Sr3Co2O4Cl2 (I4/mmm) was studied in r²SCAN+U, where its isochoric specific heat at 298 K equals 0.470 J/(g K).